Simulation summary

## Sr2CaPaO6 (P2_1/c, No. 14)
DFT-HSE06 results
calculated band gap: 0.25 eV